Calculated properties

1. zinc-blende boron phosphide: mBJ absorption edge at α = 10 μm⁻¹ 4.368 eV, optical reflectivity at a wavelength of 589 nm 23.87 %, optical constant n at 589 nm 2.911, imaginary part of the refractive index at 589 nm 0.000, optical constant n at 193 nm 5.332, imaginary part of the refractive index at 193 nm 2.738 [lab value: refractive index = 3.1 (zincblende, 300 K)]
2. tetragonal lead titanate: BLYP absorption edge at α = 10 μm⁻¹ 3.098 eV, optical reflectivity at a wavelength of 589 nm 20.74 %, optical constant n at 589 nm 2.672, imaginary part of the refractive index at 589 nm 0.000, optical constant n at 193 nm 2.149, imaginary part of the refractive index at 193 nm 2.115 [lab value: refractive index = 2.75 (tetragonal, at 589 nm)]
3. PbSe2 (lead diselenide) (#58): HLE16 absorption edge at α = 10 μm⁻¹ 1.536 eV, optical reflectivity at a wavelength of 589 nm 25.24 %, optical constant n at 589 nm 2.841, imaginary part of the refractive index at 589 nm 0.669, optical constant n at 193 nm 0.781, imaginary part of the refractive index at 193 nm 2.211
4. AgTlS (#129): r2SCAN absorption edge at α = 10 μm⁻¹ 1.436 eV, optical reflectivity at a wavelength of 589 nm 34.65 %, optical constant n at 589 nm 3.602, imaginary part of the refractive index at 589 nm 0.931, optical constant n at 193 nm 1.705, imaginary part of the refractive index at 193 nm 2.106
5. Ag2SiSSe2 (Cmc21): B3PW91 absorption edge at α = 10 μm⁻¹ 3.125 eV, optical reflectivity at a wavelength of 589 nm 21.19 %, optical constant n at 589 nm 2.706, imaginary part of the refractive index at 589 nm 0.000, optical constant n at 193 nm 2.296, imaginary part of the refractive index at 193 nm 1.614
6. ZnSrPF (#129): mBJ absorption edge at α = 10 μm⁻¹ 3.567 eV, optical reflectivity at a wavelength of 589 nm 20.11 %, optical constant n at 589 nm 2.626, imaginary part of the refractive index at 589 nm 0.000, optical constant n at 193 nm 0.908, imaginary part of the refractive index at 193 nm 2.311
7. KScO2 (P63/mmc): r2SCAN absorption edge at α = 10 μm⁻¹ 4.951 eV, optical reflectivity at a wavelength of 589 nm 10.71 %, optical constant n at 589 nm 1.973, imaginary part of the refractive index at 589 nm 0.000, optical constant n at 193 nm 2.088, imaginary part of the refractive index at 193 nm 0.679
8. Mg3ZnS4 (P-43m): mBJ absorption edge at α = 10 μm⁻¹ 5.274 eV, optical reflectivity at a wavelength of 589 nm 10.90 %, optical constant n at 589 nm 1.986, imaginary part of the refractive index at 589 nm 0.000, optical constant n at 193 nm 2.884, imaginary part of the refractive index at 193 nm 0.729
9. RbO (#64): PBE0 absorption edge at α = 10 μm⁻¹ 5.217 eV, optical reflectivity at a wavelength of 589 nm 5.219 %, optical constant n at 589 nm 1.592, imaginary part of the refractive index at 589 nm 0.000, optical constant n at 193 nm 1.615, imaginary part of the refractive index at 193 nm 0.067
10. VGa2PO8 (#81), 1:1 superlattice: DSH absorption edge at α = 10 μm⁻¹ 8.308 eV, optical reflectivity at a wavelength of 589 nm 4.238 %, optical constant n at 589 nm 1.518, imaginary part of the refractive index at 589 nm 0.000, optical constant n at 193 nm 1.657, imaginary part of the refractive index at 193 nm 0.000
11. cubic perovskite strontium metasilicate: PBEsol absorption edge at α = 10 μm⁻¹ 6.623 eV, optical reflectivity at a wavelength of 589 nm 11.83 %, optical constant n at 589 nm 2.048, imaginary part of the refractive index at 589 nm 0.000, optical constant n at 193 nm 2.399, imaginary part of the refractive index at 193 nm 0.124 [lab value: SrSiO3 (monoclinic): refractive index = 1.637 (at 589 nm, larger of two listed indices)]
12. Al2InNP2 (#156): revTPSS absorption edge at α = 10 μm⁻¹ 2.534 eV, optical reflectivity at a wavelength of 589 nm 27.28 %, optical constant n at 589 nm 3.155, imaginary part of the refractive index at 589 nm 0.300, optical constant n at 193 nm 1.971, imaginary part of the refractive index at 193 nm 2.426